When a surface O atom (bonded to 3 In, and to Al of the adsorbate; 0.4 Å below the adsorbate-free surface's top heavy atom) beside the adsorbed product of the step O-H* + AlCl3 → O-AlCl2* + HCl on hydroxylated bixbyite In2O3(111), with 3.4 bridging OH per nm² (coverage 0.56 per nm²) is calculated with r2SCAN+rVV10 (remark: the product may have lower forms), the shortest bond length O-In is 2.17 Å, the longest bond length O-In is 2.40 Å and the bond length O-Al (to the adsorbate) is 1.75 Å.